Simulation summary

## AgHgPO4 (Pc, #7)
r2SCAN results
V/N: 16 Å³/atom

## RbCdPO4 (I-4, #82)
MACE-MPA-0+D3(BJ) (machine-learned potential) results
remark: without LO-TO splitting
ω_max(Γ): 970 cm^-1

## La2ZnHfO6 (R-3, #148)
HSE06 results
V/N: 13 Å³/atom

## RbY2InS4 (P-6m2, #187), under biaxial strain of -1% in the (11-20) plane
r2SCAN results
remark: without LO-TO splitting
ω_max(Γ): 313 cm^-1